DFT results

A Cd-on-In substitution (CdIn) in a sheet of In1 Te1 (1 out of 18) was studied in DFT-PBE (remark: doubtful: it includes the strain energy of another functional's geometry), where its substitution energy equals 0.8 eV.